Calculated properties

* a-InGaZnO₄ (cooling rate 3 K/ps), O atom (bonded to 1 Ga and 2 Zn; 3.08 Å from the defect) at an O vacancy (charge 0; the missing O was bonded to 1 In, 1 Ga and 2 Zn; nearest metals Ga at 1.5 Å, Zn at 1.5 Å, In at 2.2 Å, Zn at 2.5 Å and Zn at 3.6 Å): r²SCAN (remark: not checked against measurements; a learned potential made the glass; with the core hole its sign may differ) initial-state oxygen 1s core-electron binding energy minus its mean value in the film without defects -0.07 eV, change in the atom's initial-state O 1s binding energy on introducing the defect -0.21 eV